Calculations on substitutional gallium on the boron site (GaB) (next to 2 As and 2 Sb) in B5P2As2Sb (#44) (1 out of 25) with LC-ωPBE yield a theoretical max. energy gap near E_F of 5.277 eV and a theoretical highest occupied to lowest unoccupied eigenvalue gap of 5.277 eV. With r2SCAN, we obtain for LiNbO3-type zinc metastannate a theoretical max. energy gap near E_F of 1.999 eV and a theoretical highest occupied to lowest unoccupied eigenvalue gap of 1.999 eV. In the lab, it shows a band gap of 3.4 eV. With HSE06, we obtain for a neutral Na vacancy in Na3NbSe4 (I-43m) (32-atom cell) a theoretical max. energy gap near E_F of 2.015 eV. With PBEsol0, we obtain for substitutional sodium on the vanadium site (Na_{V}) in trirutile Ta2VO6 (1 out of 4) (remark: not the ground state) a theoretical max. energy gap near E_F of 1.157 eV, a theoretical highest occupied to lowest unoccupied eigenvalue gap of 0.000 eV, a net spin magnetic moment per cell of 8 Bohr magnetons and a maximum site-projected spin moment of 2.271 Bohr magnetons. With PBE0, we obtain for sodium hexafluoronickelate(III) (Na3NiF6) (#14) a theoretical max. energy gap near E_F of 4.069 eV, a theoretical highest occupied to lowest unoccupied eigenvalue gap of 4.069 eV and a maximum site-projected spin moment of 0.864 Bohr magnetons. With HSE06, we obtain for substitutional phosphorus on the selenium site (PSe) (next to 2 Cd and 2 Zn) in Cd3Zn5S5Se3 (#8) (1 out of 6) a theoretical max. energy gap near E_F of 1.721 eV and a theoretical highest occupied to lowest unoccupied eigenvalue gap of 0.000 eV. Calculations on Rb2NaAs (#194) with r2SCAN+D3(BJ) yield a theoretical max. energy gap near E_F of 0.560 eV and a theoretical highest occupied to lowest unoccupied eigenvalue gap of 0.560 eV. With HSE06, we obtain for K3TcC4N4O2 (#2) a theoretical max. energy gap near E_F of 3.896 eV and a theoretical highest occupied to lowest unoccupied eigenvalue gap of 3.896 eV. With HSE06, we obtain for a neutral vacancy on the arsenic sublattice (VAs) in CaGa2As2O7 (#155) (supercell of 36 atoms) a theoretical max. energy gap near E_F of 2.953 eV, a theoretical highest occupied to lowest unoccupied eigenvalue gap of 1.345 eV, a net spin magnetic moment per cell of 1 Bohr magnetons and a maximum site-projected spin moment of 0.758 Bohr magnetons. Calculations on substitutional bromine on the iodine site (BrI) (site 3 of 3) in niobium oxytriiodide (NbOI3) (#5) (Br doping level: 5.56%) with LDA yield a theoretical max. energy gap near E_F of 0.671 eV and a theoretical highest occupied to lowest unoccupied eigenvalue gap of 0.671 eV. Calculations on As substituting for Se (next to 2 Mg and 2 Zn) in Mg3Zn3S4Se2 (Cm) (1 in 6) with DD-r2SCANH (remark: doubtful) yield a theoretical max. energy gap near E_F of 2.164 eV. Calculations on substitutional nitrogen on the oxygen site (NO) (site 2 of 8) in ivsite (Na3HS2O8) (1 out of 32) with PBEsol yield a theoretical max. energy gap near E_F of 4.363 eV and a theoretical highest occupied to lowest unoccupied eigenvalue gap of 0.812 eV.